First-principles data

Calculations on a gain peak (mostly the bend of OH bonded to Hf and Si) in the infrared difference spectrum (after less before, reacting groups only, field normal to the surface, 20 cm-1 line width) of the step O-HfCl3* + H → O-HfCl2* + HCl (earlier: HfCl4 binds at O-H and loses Cl as HCl) on OH-terminated α-cristobalite SiO2(101) with 4.9 single Si-OH groups per nm² (cell area 1.6 nm²) with r²SCAN+rVV10 (remark: such values missed their lab check in r2SCAN+rVV10; the product may have lower forms) yield a harmonic wavenumber of 1103 cm-1.
With rev-vdW-DF2, we obtain for the band of the skeletal bend at CH bonded to two C and Ru (mixed with the antisymmetric Ru-C stretch of CH bonded to two C and Ru; 2 modes per cell) at the reacting site after the step O-H* + RuCp2 → O-Ru(C5H5)* + CpH on hydroxylated m-HfO2(-111) with 2.3 terminal and 2.3 bridging OH groups per nm² (cell area 1.3 nm²) (remark: such values missed their lab check in r2SCAN+rVV10; the product may have lower forms) a harmonic wavenumber (intensity-weighted mean) of 576 cm-1.
With r²SCAN+rVV10, we obtain for the band of the rock of NH2 bonded to Hf (one mode per cell) at the reacting site before the step N-HfCl(NH2)2* + NH3 → N-Hf(NH2)3* + HCl (earlier: HfCl4 binds at N-H and loses Cl as HCl, then NH3 replaces the grafted group's Cl with NH2, releasing HCl (twice)) on (0001) face of beta-Si3N4 carrying 6.0 NH2 sites and 6.0 NH sites per nm² (cell area 1.5 nm²) (remark: such values missed their lab check in r2SCAN+rVV10; less sure, as it couples to atoms that were held) a harmonic wavenumber of 640 cm-1 and a harmonic wavenumber with D in place of H of 479 cm-1.
With rev-vdW-DF2, we obtain for the band of the umbrella of CH3 bonded to C (mixed with the antisymmetric deformation of CH3 bonded to C; one mode per cell) at the reacting site after the step Pt(MeCp)Me3 → Pt(MeCp)Me2* + Me* on bare Ir(111) (1.0 nm² cell) (remark: such values missed their lab check in r2SCAN+rVV10; other bonds also changed, which the equation doesn't show; the product may have lower forms) a harmonic wavenumber of 1326 cm-1.
With r²SCAN+rVV10, we obtain for the band of the wag of SiH2 bonded to C and Ge (mixed with the rock of CH3 bonded to Si; Si-C stretch of CH3 bonded to Si; one mode per cell) at the reacting site after the step SiH3CH3(g) → SiH2CH3* + H* (at two bonded surface atoms (bare Ge and bare Ge)) on otherwise H-saturated Si(110) surface (cell area 1.3 nm²) (remark: the product may have lower forms) a harmonic wavenumber of 679 cm-1 and a harmonic wavenumber with D in place of H of 501 cm-1.
Calculations on the band of the bend of OH bonded to two Al (the highest in wavenumber of 3 such; 2 modes per cell) at the reacting site after the step Ru(dmbd)(CO)3 → Ru(dmbd)(CO)2* + CO (dmbd = 2,3-dimethylbutadiene) on hydroxylated α-Al2O3(0001) with a bridging OH density of 15.3 nm⁻² (cell area 1.4 nm²) with rev-vdW-DF2 (remark: such values missed their lab check in r2SCAN+rVV10; the product may have lower forms) yield a harmonic wavenumber (intensity-weighted mean) of 901 cm-1.
Calculations on the band of the C-H stretch of CH bonded to two C and Mo (one mode per cell) at the reacting site after the step RuCp2 → Ru(C5H5)* + C5H5* on clean (110) surface of molybdenum (cell area 1.1 nm²) with r²SCAN+rVV10 (remark: such values missed their lab check in r2SCAN+rVV10; the product may have lower forms) yield a harmonic wavenumber of 3194 cm-1, an anharmonic wavenumber (Morse estimate) of 3065 cm-1 and a harmonic wavenumber with D in place of H of 2362 cm-1.
Calculations on the band of the symmetric W-F stretch of F bonded to W (one mode per cell) at the reacting site before the step WF4* → WF3* + F* (earlier: WF6 dissociates at its bond to F, then the fragment gives F to the face) on clean (0001) surface of ruthenium (cell area 1.0 nm²) with r²SCAN+rVV10 (remark: such values missed their lab check in r2SCAN+rVV10) yield a harmonic wavenumber of 694 cm-1.